DFT results

Calculations on Sb-doped 2H-WS₂ (P63/mmc) with 2.08% of S sites substituted (7.7×10²⁰ cm⁻³) (ordered uncharged dopants in a bulk layered crystal, r2SCAN+rVV10-optimized lattice of the undoped material, spin-orbit effects ignored) with TASK on r2SCAN+rVV10 geometries (remark: not checked against measurements) yield an undoped-host energy of the conduction valley 0.25 of the way from K toward H, measured from the CBM of 0.022 eV and a shift on doping of the conduction valley located 0.25 of the way from K to H relative to the conduction band minimum of 0.062 eV.

With HSE06 on r2SCAN+rVV10 geometries, we obtain for 2H-MoSe2 (P63/mmc) with Cl on 6.25% of the Se sites (2.0×10²¹ cm⁻³) (bulk layered crystal, periodic array of neutral dopants, at the undoped r2SCAN+rVV10 lattice, site symmetry 3m, no spin-orbit coupling) (remark: not checked against measurements; another form is close in energy, and other methods may prefer it; its carriers are neither clearly free nor bound) an undoped-host energy of the conduction valley 0.25 of the way from K toward H, measured from the CBM of 0.171 eV, an energy depth of the K valence valley under the valence band edge, undoped host of 0.274 eV and a variation with doping of the valence-band valley depth at K below the VB maximum of -0.036 eV.